Simulation summary

When YSc2InN in P4/mmm, #123 (under biaxial strain of +1.5% in the (100) plane) is calculated with DFT-PBEsol, the volume per atom is 19.1 Å³/atom.

When NpSn3 in P4/mmm, #123 (under biaxial strain of +1.5% in the (100) plane) is calculated with DFT-r2SCAN, the net spin moment is 0.00 μB per atom.